| Crystal | Space group | Case | Method | Remark | WF [eV] |
|---|---|---|---|---|---|
| Ba1 S3 Sc2 | P-3m1, no. 164 | (11-20) facet, slab thickness = 5.7 Å | r2SCAN meta-GGA | - | 2.26 |
| Sb2 Te1 Y3 | - | (10-10) film, approx. thickness: 11 Å, orientation: {211} (parent cubic basis) | HISS | - | 4.02 |
| Ag1 Au1 In1 | I4mm, no. 107 | (110) facet, slab thickness = 7.6 Å | r2SCAN+SOC | - | 4.48 |
| C3 Hf2 N1 Ti2 | R-3m, no. 166 | (11-20) facet, slab thickness = 7.9 Å | DFT (PBEsol) | - | 3.71 |
| Cu1 Hf1 Pd1 Pt1 | I-4m2, no. 119 | (100) facet, slab thickness = 4.0 Å | SOGGA | - | 4.52 |
| Mn1 Nb2 Si2 | P4/mbm, no. 127 | (100) facet, slab thickness = 6.3 Å | DFT (PBEsol) | not the ground state | 4.21 |
| NbMoSe4 | C2/m | sheet, 1 layer | r2SCAN+D3(BJ) | - | 5.64 |
| Cu2 Li1 Si1 | Fm-3m, no. 225 | (110) facet, slab thickness = 6.0 Å | DFT (PBEsol) | - | 4.32 |
| Pd4P | I41/a | (001) surface, 11.1 Å film | HSE06 hybrid DFT | - | 4.46 |
| MgTiCuIn | P4mm | (110) surface, 8.5 Å film | DFT (PBEsol) | - | 4.11 |
| IrNi3Se8 | P-3m1 | sheet, 1 layer | HSE06+D3(BJ) | - | 5.67 |
| Al2 Pd3 Zn2 | R-3m, no. 166 | (0001) facet, slab thickness = 20.4 Å | r2SCAN+rVV10 | - | 4.42 |
| Fe4 Nb1 Ti1 | P-3m1, no. 164 | (10-10) facet, slab thickness = 12.1 Å | r2SCAN meta-GGA | doubtful | 4.27 |
| CoNi | - | (001) film, about 8 Å thick ({10-11} on the underlying hexagonal axes), with Fe for the outermost Co | DFT (PBEsol) | - | 5.07 |
| Pd3Cu2 | P4/mmm | (110) surface, 7.7 Å film | optB88-vdW | - | 5.20 |
| Al1 Ga1 Ge1 | - | (110) film, thickness ≈ 11 Å, indices referred to the ordered cell, Mg substituted for the outermost Al | r2SCAN meta-GGA | - | 3.71 |
| Br1 Fr2 N2 | C2/m, no. 12 | (010) facet, slab thickness = 9.9 Å | optPBE-vdW | - | 2.07 |
| Y5Bi4Se | I4/m | (100) surface, 19.4 Å film | r2SCAN+D3(BJ)-ATM+SOC | - | 3.48 |
| Cu1 Ru1 | - | (11-20) film, around 8 angstroms thick, outermost ruthenium swapped out for iridium | BEEF-vdW | - | 4.92 |
| Al4 Co1 Ti1 | Amm2, no. 38 | (010) facet, slab thickness = 7.8 Å | DFT-LDA | - | 4.20 |
| Ni2CuAl4 | R-3m | (10-11) surface, 10.4 Å film | rev-vdW-DF2 | - | 4.53 |
| Ge3 U1 | Pm-3m, no. 221 | (111) facet, slab thickness = 7.2 Å | DFT (PBEsol) | - | 4.04 |
| C1 Ca1 Fe1 | - | (100) film, thickness ≈ 12 Å, indices referred to the ordered cell, Sr substituted for the outermost Ca | DFT (PBEsol) | - | 2.98 |
| In1 Zr2 | C2/m, no. 12 | (001) facet, slab thickness = 13.8 Å | SOGGA | - | 3.66 |